DFT results

Formula & Space group & System & Theory & Remark & Result \\
\hline
orthorhombic HfTi$_{2}$V$_{6}$Mn$_{3}$ & Immm, orthorhombic & -3.6% biaxial strain in the (001) plane & r2SCAN meta-GGA & - & near-Fermi-level density of states (DOS, window half-width ≈ 0.4 eV) 0.960 states/eV per atom; strain energy 38.95 meV/atom; mean in-plane stress (negative in compression) -12.94 GPa \\
LuTi2AlGa3 & Fmm2 & - & DFT-LDA & - & near-Fermi-level density of states (DOS, window half-width ≈ 0.4 eV) 0.838 states/eV per atom \\
cubic MnZn$_{3}$O$_{4}$ & P$\bar{4}$3m, cubic & - & DFT (PBEsol) & - & near-Fermi-level density of states (DOS, window half-width ≈ 0.4 eV) 0.318 states/eV per atom; degree of spin polarisation around E$_{F}$ 96.82 %; Hill-averaged shear modulus G$_{H}$ 31.66 GPa; polycrystalline Young's modulus (Hill) 88.32 GPa; maximum zone-centre phonon frequency ω$_{max}$ of the modelled cell 511.9 cm-1; largest single-site spin moment (m$_{max}$) 3.990 μ_B \\
orthorhombic V$_{3}$Ti & Cmmm, orthorhombic & - & OFR2 & - & near-Fermi-level density of states (DOS, window half-width ≈ 0.4 eV) 1.627 states/eV per atom \\
trigonal Sr$_{3}$TiAl$_{2}$O$_{9}$ & P$\bar{3}$m1, trigonal & +0.5% biaxial strain in the (0001) plane & rSCAN & - & near-Fermi-level density of states (DOS, window half-width ≈ 0.4 eV) 0.542 states/eV per atom \\
W2ZnO4 & Fd-3m & -2.25% biaxial strain in the (111) plane, other dimensions held & HISS & - & near-Fermi-level density of states (DOS, window half-width ≈ 0.4 eV) 0.255 states/eV per atom; strain energy 19.78 meV/atom; mean in-plane stress (negative in compression) -13.68 GPa \\
hexagonal Ba$_{3}$SrGa$_{4}$Si$_{4}$ & P$\bar{6}$m2, hexagonal & -1.5% uniaxial strain along [0001] & HISS & - & near-Fermi-level density of states (DOS, window half-width ≈ 0.4 eV) 0.338 states/eV per atom; strain energy 1.657 meV/atom; axial stress under uniaxial loading (tensile positive) -1.290 GPa \\
cubic Ni$_{4}$Sn$_{5}$Ge$_{3}$ & P$\bar{4}$3m, cubic & +2.4% uniaxial strain along [001] & r²SCAN+SOC & doubtful & near-Fermi-level density of states (DOS, window half-width ≈ 0.4 eV) 0.351 states/eV per atom \\
CaLa2InN & P4/mmm & - & DFT (PBEsol) & - & near-Fermi-level density of states (DOS, window half-width ≈ 0.4 eV) 0.534 states/eV per atom; maximum zone-centre phonon frequency ω$_{max}$ of the modelled cell 361.2 cm-1 \\
In4Sn4BiSb3 & P-43m & - & r²SCAN+rVV10+SOC & doubtful & near-Fermi-level density of states (DOS, window half-width ≈ 0.4 eV) 0.461 states/eV per atom \\
cubic GeP$_{2}$ (germanium diphosphide) & Pa$\bar{3}$, cubic & at 8 GPa & LDA+SOC & - & near-Fermi-level density of states (DOS, window half-width ≈ 0.4 eV) 0.221 states/eV per atom \\
trigonal Sn$_{3}$Sb$_{2}$Se$_{6}$ & P$\bar{3}$1m, trigonal & - & r²SCAN+rVV10 & - & near-Fermi-level density of states (DOS, window half-width ≈ 0.4 eV) 0.156 states/eV per atom \\